formula  space group  theory  remark  formation energy [eV per atom]  experiment
NbN  P63mc  DFT (LDA)  -  -1.1  NbN (phase not stated): formation enthalpy -56.2 kcal/mol, or -1.22 eV/atom (298 K)
Cu3NbS2O2  Cmm2  rSCAN  doubtful: it includes the strain energy of another functional's geometry  -0.9  -
HfW2N3  P-3m1  PET-MAD-S 1.6 (machine-learned potential)  -  -0.5  -
Cd4Fe2Ho3Tm2  Pbam, #55  DFT-PBE  -  -0.2  -
MoSnSe4  P2/m, #10  DFT (LDA)  -  -0.4  -
ZnNi2Fe3Nd  P6_3/mmc, #194  DFT-PBE  -  -0.1  -
Ga3NPAs  P3m1, #156  DFT-PBEsol  doubtful: it includes the strain energy of another functional's geometry  -0.2  -
InCa2Sb  Amm2, #38  PBE+D3(BJ)  doubtful: it includes the strain energy of another functional's geometry  -0.7  -